compound; space group; case; method; result
CdGeI6; -; sheet, -0.8% biaxial strain in its plane; PBEsol; "strain energy 0.592 meV atom⁻¹; average in-plane stress σ2D (+ tensile, − compressive) -0.194 N/m"
γ-germanium(IV) nitride; -; biaxially strained by +2% in the (111) plane; LDA; "strain energy 13.69 meV atom⁻¹; average in-plane stress (σxx + σyy)/2 (tensile > 0) 11.52 GPa"
MgCd3Zn2O6; P3m1, No. 156; +3.38% [11-20]/[1-100] shear strain; PBE; "strain energy 1.411 meV atom⁻¹; shear component of the stress tensor 0.922 GPa"
CuI (cuprous iodide); P3m1, No. 156; biaxially strained by +1% in the (0001) plane; MACE-MPA-0+D3(BJ) (machine-learned potential); "strain energy 1.167 meV atom⁻¹; average in-plane stress (σxx + σyy)/2 (tensile > 0) 0.715 GPa"
Ca2ZnN2; I4/mmm, No. 139; biaxially strained by +2.4% in the (001) plane; PET-MAD-S 1.6 (machine-learned potential); "strain energy 9.146 meV atom⁻¹; average in-plane stress (σxx + σyy)/2 (tensile > 0) 3.614 GPa"
half-Heusler TiNiSi; -; uniaxially strained by +1.6% along [111], zero transverse strain; PBE; "strain energy 3.023 meV atom⁻¹; uniaxial stress (tension positive) 4.481 GPa"
ordered AlSb0.75As0.25; Amm2, No. 38; biaxially strained by -0.8% in the (001) plane; PET-OMAD-S (machine-learned potential); "strain energy 0.892 meV atom⁻¹; average in-plane stress (σxx + σyy)/2 (tensile > 0) -0.650 GPa"
Ru2GaP; P21, No. 4; -1% [001] uniaxial strain; MACE-MPA-0 (machine-learned potential); "strain energy 0.612 meV atom⁻¹; uniaxial stress (tension positive) -1.426 GPa"
MnFeNi; Cm, No. 8; -1.5% [010] uniaxial strain; SevenNet-0 (machine-learned potential); "strain energy 2.567 meV atom⁻¹; uniaxial stress (tension positive) -5.420 GPa"
CoFe; Pm-3m, No. 221; +3% [111] uniaxial strain; EAM (force field); "strain energy 8.794 meV atom⁻¹; uniaxial stress (tension positive) 7.812 GPa"
tetragonal barium titanium oxide; P4mm, No. 99; -1% [001] uniaxial strain; PBE; "strain energy 0.308 meV atom⁻¹; uniaxial stress (tension positive) -0.565 GPa"
RbZn4As3; P4/mmm, No. 123; +1.6% [110] uniaxial strain; rev-vdW-DF2; "strain energy 0.638 meV atom⁻¹; uniaxial stress (tension positive) 0.595 GPa"
γ-GaSe; R3m; +0.8% biaxial strain in the (0001) plane; PBE+D3(BJ); "strain energy 0.910 meV atom⁻¹; average in-plane stress (σxx + σyy)/2 (tensile > 0) 0.858 GPa"
Fe2Co3Pt; Cmmm, No. 65; biaxially strained by -1.6% in the (100) plane; PET-OMat-S (machine-learned potential); "strain energy 7.760 meV atom⁻¹; average in-plane stress (σxx + σyy)/2 (tensile > 0) -6.605 GPa"
wurtzite indium(III) antimonide; P63mc, No. 186; biaxially strained by +1.2% in the (11-20) plane; PET-OMAD-S+D3(BJ) (machine-learned potential); "strain energy 2.105 meV atom⁻¹; average in-plane stress (σxx + σyy)/2 (tensile > 0) 0.881 GPa"
Ta3Mo3N4; P4mm, No. 99; uniaxially strained by +1% along [110], zero transverse strain; SevenNet-0 (machine-learned potential); "strain energy 1.713 meV atom⁻¹; uniaxial stress (tension positive) 4.602 GPa"